Calculated properties

* Sc2Al (P63/mmc): PET-MAD-S 1.6 (machine-learned potential) cell volume per atom 21 Å^3/atom
* galena (lead(II) sulfide) (No. 225), point defect P_S, 1 out of 16: r2SCAN a 5.959 angstrom, avg. dopant–NN distance (6 neighbors) 2.921 angstrom, per-atom volume change ΔV/V_0 -0.802 %
* elemental silver: PBE (remark: doubtful) density of states N(E) averaged over approximately E_F ± 0.4 eV 0.303 states/eV per atom
* (111) face-centered cubic cobalt surface, 6.1 Å thick: LDA (remark: doubtful) magnetic moment 1.7 μ_B/atom